Formula  Space group  Case  Method  Remark  Defect formation enthalpy ΔHf [eV]
LiSb  P4/mmm  neutral Sb-on-Li antisite defect (Sb_Li), supercell size: 32 atoms, chemical potential limit: Li-rich  PBEsol  doubtful  2.65